Compound  Functional  Valence offset (film less substrate) [eV]  Conduction offset (film less substrate) [eV]
SnO(001)/Ta3I7(001) heterojunction  r2SCAN+rVV10 with HSE06 band edges  0.587  -0.413